{"formula": "GeBi2S2Te2", "case": "two-dimensional structure, uniaxial strain of +3.2% in the sheet plane, transverse to the shortest primitive vector", "xc": "HSE06", "calculated E_gap [eV]": 1.11}
{"formula": "Mg2Co3Cu3C2", "sg": "P-4m2", "xc": "LAK", "calculated E_gap [eV]": 0.00}
{"formula": "W2MoSe6", "case": "two-dimensional structure, lattice fixed to that of W2MoS6", "xc": "PBEsol", "calculated E_gap [eV]": 1.41}
{"formula": "W3MoS2Se6", "sg": "P3m1", "xc": "GFN1-xTB (tight binding)", "calculated E_gap [eV]": 1.13}